DFT results

## Au1 Co1 Hf4 (P4/mmm)
DFT (r2SCAN) results
nearest-neighbour Hf–Co distance: 2.76 Å
nearest-neighbour Hf–Au distance: 2.97 Å

## Cr1 F3 K3 O3 (R3)
DFT (r2SCAN) results
nearest-neighbour Cr–O distance: 1.63 Å
nearest-neighbour Cr–F distance: 2.05 Å
nearest-neighbour K–F distance: 2.48 Å

## Co4 La5 (C2/m)
DFT (r2SCAN) results
Co–Co nearest-neighbor distance: 2.24 Å
nearest-neighbour La–Co distance: 2.90 Å

## Cs2 Ho2 Pa1 S6 (C2/m)
r²SCAN+rVV10 results
nearest-neighbour Ho–S distance: 2.74 Å
nearest-neighbour Pa–S distance: 2.74 Å
nearest-neighbour Cs–S distance: 3.49 Å

## Al3 Eu2 Ni2 (C2/m)
DFT (r2SCAN) results
nearest-neighbour Ni–Al distance: 2.46 Å
nearest-neighbour Eu–Ni distance: 2.87 Å

## orthorhombic NdFeO₃
r²SCAN+U results
nearest-neighbour Fe–O distance: 2.01 Å
nearest-neighbour Nd–O distance: 2.36 Å

## Cu5 Ru1 Zn6 (Immm)
DFT (r2SCAN) results
nearest-neighbour Cu–Zn distance: 2.52 Å
nearest-neighbour Ru–Zn distance: 2.55 Å

## B2 Ge1 La2 O8 (Pbcn)
DFT (r2SCAN) results
nearest-neighbour B–O distance: 1.43 Å
nearest-neighbour Ge–O distance: 1.73 Å
nearest-neighbour La–O distance: 2.38 Å

## Ge2 Ir3 Sn2 (C2/m)
DFT (r2SCAN) results
nearest-neighbour Ir–Ge distance: 2.45 Å
nearest-neighbour Ir–Sn distance: 2.68 Å

## Ag1 Co1 Zn6 (Pmm2)
DFT (r2SCAN) results
Zn–Zn nearest-neighbor distance: 2.52 Å
nearest-neighbour Co–Zn distance: 2.57 Å
nearest-neighbour Ag–Zn distance: 2.69 Å

## Ac2 F5 I1 (Immm)
DFT (r2SCAN) results
nearest-neighbour Ac–F distance: 2.37 Å
nearest-neighbour I–F distance: 3.55 Å

## Ca3 Ga2 Si3 (Cmcm)
DFT (r2SCAN) results
Si–Si nearest-neighbor distance: 2.31 Å
nearest-neighbour Ga–Si distance: 2.43 Å
nearest-neighbour Ca–Ga distance: 3.02 Å
nearest-neighbour Ca–Si distance: 3.06 Å

## Ba2Ag7In12 (P-6)
DFT (r2SCAN) results
nearest-neighbour Ag–In distance: 2.81 Å
nearest-neighbour Ba–Ag distance: 3.57 Å
nearest-neighbour Ba–In distance: 3.67 Å

## ordered K₀.₅Na₀.₅TaO₃ (P4/mmm)
DFT (r2SCAN) results
nearest-neighbour Ta–O distance: 1.98 Å
nearest-neighbour Na–O distance: 2.79 Å
nearest-neighbour K–O distance: 2.81 Å

## Lu1 O6 Ra2 Ru1 (Fm3̄m)
DFT (r2SCAN) results
nearest-neighbour Ru–O distance: 1.98 Å
nearest-neighbour Lu–O distance: 2.21 Å
nearest-neighbour Ra–O distance: 2.96 Å

## Cl6 Ga1 K2 Np1 (R3)
r²SCAN+rVV10 results
nearest-neighbour Np–Cl distance: 2.73 Å
nearest-neighbour Ga–Cl distance: 2.92 Å
nearest-neighbour K–Cl distance: 3.08 Å

## Ga5 Sc2 Zn1 (Pbam)
DFT (r2SCAN) results
nearest-neighbour Zn–Ga distance: 2.81 Å
nearest-neighbour Sc–Ga distance: 2.84 Å

## Pd5ZnAl4 (P4/mmm)
DFT (r2SCAN) results
nearest-neighbour Pd–Al distance: 2.60 Å
nearest-neighbour Pd–Zn distance: 2.66 Å

## Sc4Ga3Sn (Pmm2)
DFT (r2SCAN) results
Ga–Ga nearest-neighbor distance: 2.56 Å
nearest-neighbour Ga–Sn distance: 2.70 Å
nearest-neighbour Sc–Ga distance: 2.80 Å

## Co1 Cu1 Ge1 S4 (Imma)
DFT (r2SCAN) results
nearest-neighbour Cu–S distance: 2.26 Å
nearest-neighbour Co–S distance: 2.27 Å
nearest-neighbour Ge–S distance: 2.37 Å

## Ru3 Sb2 Ti2 (R3m)
DFT (r2SCAN) results
nearest-neighbour Ru–Sb distance: 2.62 Å
nearest-neighbour Ti–Ru distance: 2.63 Å

## C₁₂H₈Cl₂FeO₄S₈ (P1̄)
r²SCAN+rVV10 results
nearest-neighbour H–C distance: 1.09 Å
nearest-neighbour C–O distance: 1.25 Å
C–C nearest-neighbor distance: 1.37 Å
nearest-neighbour C–S distance: 1.72 Å
nearest-neighbour Fe–O distance: 2.04 Å
nearest-neighbour Fe–Cl distance: 2.26 Å

## Ca3AuIn3Sn2 (P-62m)
DFT (r2SCAN) results
nearest-neighbour Au–In distance: 2.94 Å
nearest-neighbour In–Sn distance: 2.98 Å
nearest-neighbour Ca–Au distance: 3.11 Å

## Ce1 Na2 Pr1 S4 (P2/m)
DFT (r2SCAN) results
nearest-neighbour Ce–S distance: 2.87 Å
nearest-neighbour Pr–S distance: 2.87 Å
nearest-neighbour Na–S distance: 2.97 Å

## H1 O7 P2 V1 (P2₁)
r²SCAN+U results
nearest-neighbour H–O distance: 0.99 Å
nearest-neighbour P–O distance: 1.50 Å
nearest-neighbour V–O distance: 1.91 Å

## In1 Sr2 Zn1 (P4/mmm)
DFT (r2SCAN) results
nearest-neighbour Sr–Zn distance: 3.38 Å
nearest-neighbour Sr–In distance: 3.51 Å

## C₁₈H₁₄Cl₂N₂Zn (P1̄)
r²SCAN+rVV10 results
nearest-neighbour H–C distance: 1.08 Å
nearest-neighbour N–C distance: 1.32 Å
C–C nearest-neighbor distance: 1.37 Å
nearest-neighbour N–Zn distance: 2.03 Å
nearest-neighbour Zn–Cl distance: 2.24 Å

## VCoRhPt (Pmmm)
DFT (r2SCAN) results
nearest-neighbour Co–Pt distance: 2.64 Å
nearest-neighbour V–Rh distance: 2.64 Å

## C14H12CdN4O5S2 (C2/c)
r²SCAN+rVV10 results
nearest-neighbour Cd–N distance: 2.30 Å

## creedite (Ca₃Al₂(SO₄)(OH)₂F₈·2H₂O)
DFT (r2SCAN) results
nearest-neighbour H–O distance: 0.97 Å
nearest-neighbour S–O distance: 1.47 Å
nearest-neighbour Al–F distance: 1.77 Å
nearest-neighbour Ca–F distance: 2.26 Å

## Cu3 Ru1 Sc4 (P4/mmm)
DFT (r2SCAN) results
nearest-neighbour Sc–Ru distance: 2.75 Å
nearest-neighbour Sc–Cu distance: 2.80 Å

## O6 Sc1 U1 Y1 (P3̄1c)
DFT (r2SCAN) results
nearest-neighbour U–O distance: 2.08 Å
nearest-neighbour Sc–O distance: 2.11 Å
nearest-neighbour Y–O distance: 2.32 Å